DFT results

Formula, Symmetry, Theory, Conduction-band effective mass [m0]
Rb2W2O7, Pbam, r2SCAN meta-GGA, 1.40
AsI₆TlV, "P312, trigonal", r²SCAN+U+rVV10, 0.77
Tl2MnZr2Te6, C2/m, r²SCAN+rVV10, 0.78
Sr2HgOsO6, R3, r2SCAN meta-GGA, 9.30
ClO₈Se₂Y₃, "Pnma, orthorhombic", r2SCAN meta-GGA, 3.00
KCu2H3S2O10, C2/m, r2SCAN meta-GGA, 38.00
Ag₂S₂Se₂SiSr, "C2, monoclinic", r2SCAN meta-GGA, 0.26
BaSrZnAs₂ (barium strontium zinc arsenide), "Cmc2₁, orthorhombic", r²SCAN+rVV10, 0.26
BaSrHfSnO6, F-43m, r2SCAN meta-GGA, 0.38
GdMn₃V₄O₁₂ (gadolinium manganese vanadium oxide), "R3̄, rhombohedral", r²SCAN+U, 2.40
LiPRb₂S₄, "Fddd, orthorhombic", r²SCAN+rVV10, 2.80
Cl₂Na₅PS₄, "Amm2, orthorhombic", r2SCAN meta-GGA, 1.50
MgV₄O₁₀ (magnesium vanadium oxide), "Pm, monoclinic", r²SCAN+U, 4.80
MnSbS2Cl, C2/m, r2SCAN meta-GGA, 0.53
Na₄HgSb₂ (sodium mercury antimonide), "R3̄m, rhombohedral", r²SCAN+rVV10, 0.60
Sr₂ScOsO₆ (strontium scandium osmium oxide), "P2₁/c, monoclinic", r2SCAN meta-GGA, 0.76
CsCo₂RhCl₈ (cesium cobalt rhodium chloride), "R3̄, rhombohedral", r²SCAN+U+rVV10, 14.00
LiTlNiF₆ (lithium thallium nickel fluoride), "P4₂nm, tetragonal", r²SCAN+U, 0.68
NdCuS₂ (neodymium copper sulfide), "P2₁/c, monoclinic", r2SCAN meta-GGA, 0.48
TlGeSbO6, P-31c, r2SCAN meta-GGA, 0.18
INa₆O₅Sb, "F4̄3m, cubic", r2SCAN meta-GGA, 0.44
InCl₅ (indium chloride), "P2/m, monoclinic", r²SCAN+rVV10, 0.74
Ba2CuZnMn2F14, C2/c, r²SCAN+U, 17.00
C₈H₇BrClNO, "P2₁/c, monoclinic", r²SCAN+rVV10, 3.40